{"compound": "the reactant complex of the gas-phase abstraction Ir(cod)Cp + OH → Ir(cyclo[CH2CH2CHCHCH2CHCHCH])Cp + H2O", "system": "doublet; cod: 1,5-cyclooctadiene", "method": "r2SCAN-D4//ωB97X-D3(BJ)", "remark": "not checked against measurements", "enthalpy minus the summed enthalpies of the isolated reactants, all at 298 K [kJ mol⁻¹]": -74.9}
{"compound": "3C-SiC", "space_group": "F-43m", "system": "Cu on Si's site, 3C polytype, charge -2, spin 1/2, about C1 symmetry, nucleus: C with 3 Si at 1.81 to 1.83 Å and 1 Cu at 2.02 Å, 2.02 Å from the atom with the most spin", "method": "HSE06 hybrid DFT", "¹³C Fermi contact term a [MHz]": 25.1, "axial component b of the carbon-13 hyperfine tensor (A∥ = a + 2b) [MHz]": 10.4, "site spin magnetisation (Voronoi-cell integration) [electrons]": 0.102, "l = 0 projected spin population in the atom's PAW sphere [electrons]": 0.005, "PAW-sphere p spin population of the atom [electrons]": 0.054}
{"compound": "amorphous In-Ga oxide (In:Ga = 1:1)", "system": "In atom (neighbours O at 2.04, 2.14, 2.17 and 2.51 Å; H at 1.73 Å; nearest metal Ga at 3.22 Å; 1.73 Å from the defect) at an O vacancy holding two H (charge 0; as two H on metals; the missing O was bonded to 2 In and 1 Ga; nearest metals Ga at 1.7 Å, In at 2.2 Å, In at 2.2 Å, In at 3.6 Å and Ga at 3.7 Å)", "method": "LAK ΔSCF on r2SCAN geometries", "remark": "not checked against measurements; a learned potential made the glass", "In 3d chemical shift in binding energy, referenced to the average of all In sites in the defect-free film [eV]": -0.05}
{"compound": "wurtzite ZnO", "space_group": "P6_3mc, #186", "system": "complex formed by a Sn dopant on a Zn site and a Si dopant on a Zn site, charge +2, Cs symmetry, local vibrational mode: the 6th highest of 6, mostly of atoms other than the defect's Si, in a phonon gap", "method": "r2SCAN meta-GGA", "remark": "its lab check passed, but had no case like this", "change in harmonic wavenumber when the defect's silicon-28 atom is replaced by silicon-30 [1/cm]": -0.9}
{"compound": "gas-phase dissociative ionization e⁻ + PdCl2(cod) → PdCl(cod)⁺ + Cl + 2 e⁻", "system": "cod: 1,5-cyclooctadiene", "method": "PBE0-D3(BJ)//ωB97X-D3(BJ)", "remark": "not checked against measurements", "minimum energy thermochemically required for the reaction at 0 K [eV]": 9.90}
{"compound": "TiC", "space_group": "Fm-3m, #225", "system": "V_Ti–Cl complex, Cl with 5 Ti and 6 C neighbors, host C shifted to off-lattice positions", "method": "r2SCAN+rVV10 on rescaled r2SCAN geometries", "remark": "not checked against measurements; the lowest interstitial has a host atom off its site, which may take a high barrier to reach; the lone vacancy reconstructs, with host C displaced off the lattice sites", "binding energy of interstitial chlorine to the vacancy excluding ZPE (positive for attraction) [eV]": 4.38, "Cl–vacancy binding energy (relative to interstitial Cl, positive for attraction, with r2SCAN ZPE correction) [eV]": 4.37}
{"compound": "amorphous In-Zn-O with In:Zn = 1:1", "system": "O atom (bonded to 3 In and 1 Zn; 3.69 Å from the defect) at interstitial H (charge +1; as a hydroxyl; nearest metals In at 2.6 Å, In at 2.6 Å, In at 2.8 Å, Zn at 2.9 Å and Zn at 3.1 Å)", "method": "LAK on r2SCAN geometries", "remark": "such values missed their lab check; a learned potential made the glass", "¹⁷O QCC (C_Q) [MHz]": -2.90}
{"compound": "ordered Mg0.25Zn0.75Se", "space_group": "P-43m, #215", "system": "interstitial P atom, ordered alloy", "method": "r2SCAN with HSE06 band edges", "remark": "a lower state may be missing", "ZPL for capture of a valence-band hole (initial charge state 0) [eV]": 1.46, "d_FC (hole capture, initial charge state 0) [eV]": 1.14}
{"compound": "dissociation of adsorbed MoF6 into adsorbed MoF5 and F on O-precovered Mo(110) (10.7 O atoms per nm²)", "system": "surface cell area 1.12 nm²", "method": "harmonic transition-state theory on rev-vdW-DF2", "remark": "this method missed its lab check on clean surfaces' barriers; the layer rearranges into a higher form than its reference, and a lower one may exist; an adsorbed state may be short-lived; the layer has a lower arrangement that the search missed", "decadic logarithm of the forward rate coefficient in s⁻¹ at 200 °C": 9.0, "decadic logarithm of the forward rate coefficient in s⁻¹ at 300 °C": 9.7, "decadic logarithm of the forward rate coefficient in s⁻¹ at 400 °C": 10.1}
{"compound": "SiH2Cl2(ads) → SiHCl2(ads) + H(ads) on Si-terminated PtSi(011), axes b < a < c, at an F precoverage of 5.1 nm⁻²", "system": "surface cell area 1.58 nm²", "method": "harmonic transition-state theory on optB88-vdW//rev-vdW-DF2", "remark": "the same calculation in rev-vdW-DF2 missed its lab check on clean surfaces' barriers", "decadic logarithm of the forward rate coefficient in s⁻¹ at 200 °C": 5.8, "decadic logarithm of the forward rate coefficient in s⁻¹ at 300 °C": 6.8, "decadic logarithm of the forward rate coefficient in s⁻¹ at 400 °C": 7.5, "log10 of the reverse rate constant in s⁻¹ at 300 °C, per site at unit coverages": 8.4}
{"compound": "monoclinic As2Se3", "system": "Ag dopant on an As site, Wyckoff site 4e with 3 Se neighbors at an average distance of 2.42 Å, chemical potentials set to those of the pure elements", "method": "rev-vdW-DF2 with HSE06 band edges", "remark": "not checked against measurements", "formation energy for E_F in the middle of the band gap [eV]": 1.28, "most stable charge state with the Fermi level at midgap [e]": 0.00}
{"compound": "layered hexagonal (held flat) Al0.75Sc0.25N with P on 4.17% of the anion sites", "system": "cell and ions relaxed to zero stress, single Al36Sc12P2N46 SQS cell", "method": "DFT-LDA", "remark": "not checked against measurements", "ΔE relative to wurtzite [meV per formula unit]": 142.2}
{"compound": "cubic diamond (C)", "system": "complex formed by a substitutional N atom and a substitutional Mg atom, charge 0, spin 1/2, about Cs symmetry, nucleus: C with 4 C at 1.49 to 1.56 Å and 1 Mg at 2.53 Å, 1.49 Å from the atom with the most spin, mean of 2 alike", "method": "r2SCAN on HSE06 geometries", "remark": "in a test radical the isotropic part was over 25% off the all-electron value", "¹³C Fermi contact term a [MHz]": -14.8, "axial component b of the carbon-13 hyperfine tensor (A∥ = a + 2b) [MHz]": 2.30}
{"compound": "MgO", "space_group": "Fm-3m", "system": "C on O's site, net spin 2 μB at charge +2 and 3 μB at charge +1", "method": "r2SCAN meta-GGA", "remark": "one charge is never the lowest (negative U); this method missed its lab check", "(+2/+1) thermodynamic transition level above the valence band edge [eV]": 0.14, "(+2/+1) thermodynamic transition level below the conduction band edge [eV]": 5.56}
{"compound": "isolated Ti adatom at a close-packed step edge of V(110)", "method": "transition-state theory on RPBE with PBEsol's prefactor", "remark": "the same calculation in r2SCAN+rVV10 missed its lab check on barriers", "k_edge per path for hopping along the step foot (T = 25 °C) [s⁻¹]": 1.2e+09, "k_edge per path for hopping along the step foot (T = 100 °C) [s⁻¹]": 5.4e+09, "k_edge per path for hopping along the step foot (T = 250 °C) [s⁻¹]": 3.2e+10, "k_edge per path for hopping along the step foot (T = 400 °C) [s⁻¹]": 8.4e+10}
{"compound": "ZrSi2", "space_group": "Cmcm, #63", "system": "Cd diffusion via vacancies, substitutional on the Si site, bound to V_Si, lattice parameters c < a < b", "method": "PBEsol on r2SCAN geometries", "remark": "not checked against measurements", "solute–vacancy binding enthalpy at 0 K (positive when the pair is bound) [eV]": -0.15}
{"compound": "anatase TiO2", "system": "Co dopant on a Ti site, net magnetization 4 μB (q = -1), 3 μB (q = -2)", "method": "HSE06 + one-dimensional multiphonon theory", "remark": "the host also self-traps holes; from an extrapolated curve; other routes probably dominate; such values missed their lab check badly, and real capture can be far faster", "direct nonradiative multiphonon hole capture cross section at T = 300 K, initial charge state -2 [cm²]": 5.8e-20, "direct nonradiative multiphonon hole capture cross section at T = 150 K, initial charge state -2 [cm²]": 3.5e-20, "direct nonradiative multiphonon hole capture cross section at T = 450 K, initial charge state -2 [cm²]": 1.8e-19, "nonradiative hole capture coefficient at 300 K, direct multiphonon emission, for a centre initially in charge state -2 [cm³/s]": 5.6e-13, "activation energy of the hole capture cross section near 300 K for charge state -2 [eV]": 0.05}
{"compound": "F-terminated β-Ga2O3(010) (11.6 F/nm²)", "system": "ligand transfer F* + SiCl4 → Cl* + SiFCl3, which hands Cl to a top Ga atom (originally bonded to 3 F and 2 O), 1.37 nm² surface cell", "method": "ωB97M-V//r2SCAN+rVV10", "remark": "not checked against measurements; the surface is metastable, as it has a lower form", "energy of the deepest well located, relative to the separated reactants [eV]": -1.68}
{"compound": "germanium dangling bond with two Si back-bonds and one Ge back-bond near the SiO2/Si0.25Ge0.75(001) interface, Si0.25Ge0.75 relaxed", "system": "0.9 Å into the Si0.25Ge0.75 from interface 1, total charge 0, reaction: Ge• + HF → Ge-F + H", "method": "HSE06 hybrid DFT", "remark": "one path at one site in one model; an end point may not be fully relaxed; not checked against measurements", "ΔE(∞), reactants and products each at infinite separation [eV]": 1.09}
{"compound": "O-modified TiN(100) (N → 2 O, 1.4 per nm²), initially bare", "system": "recoil ejection of TiO from the surface, one trajectory at a recoil energy of 12.45 eV, collective outward-normal kick to TiO including bridging ligands, 4 Ti-N and 4 O-Ti surface bonds, Ti 2.24 Å below the highest atom, 0.71 nm² cell, 0 K", "method": "r2SCAN molecular dynamics", "potential energy gain after 110.07 fs [eV]": 10.41, "potential energy gain after 145.52 fs [eV]": 11.13, "potential energy gain after 192.21 fs [eV]": 10.33}
{"compound": "antimony-doped In2O3 (Ia-3) containing 4.8×10²⁰ cm⁻³ of substitutional Sb_In (1.56% of that sublattice)", "system": "periodic neutral impurity centers, 6 O in the first coordination shell, pristine r2SCAN lattice vectors, non-SOC calculation", "method": "TASK on r2SCAN geometries", "remark": "the same calculation in HSE06 missed its lab check", "rigid-band blue shift of the absorption edge of the undoped host at the same electron density [eV]": 1.128, "electron optical mass (pristine host, rigid-band model, same carrier concentration) [m0]": 0.397, "unscreened free-carrier plasma energy from rigid filling of the undoped host's conduction bands to the same electron concentration [eV]": 1.82}
{"compound": "clean (001) facet of β-Mo2N", "system": "etch step Cl2(g) → 2 Cl (each on 2 Mo) (Cl2 breaking its Cl-Cl bond), 1.44 nm² surface cell", "method": "rev-vdW-DF2//r2SCAN+rVV10", "remark": "not checked against measurements; its electronic state is in doubt; r2SCAN+rVV10's magnetism here may be an artefact; the surface is metastable, as it has a lower form", "energy of the product relative to the separated reactants [eV]": -5.43}
{"compound": "ZrSiO4", "space_group": "I41/amd", "system": "vacancy of Zr, charge -1, spin 1/2, about C1 symmetry, nucleus: Zr with 8 O at 1.98 to 2.38 Å, 2.38 Å from the atom with the most spin", "method": "r2SCAN on HSE06 geometries", "remark": "this charge is never the stable one; the state is in doubt", "⁹¹Zr nuclear quadrupole coupling constant (NQCC) [MHz]": -46.9, "site spin magnetisation (Voronoi-cell integration) [electrons]": -0.009}
{"compound": "W substituting for Al at the Σ3 (112)[1-10] symmetric tilt grain boundary of L1₂ Al3Sc", "system": "boundary loaded with 0.61 solute atoms per nm²", "method": "RPBE", "remark": "not checked against measurements", "segregation energy from the same sort of site in bulk Al3Sc (negative if bound) at the most stable site [eV]": -0.45}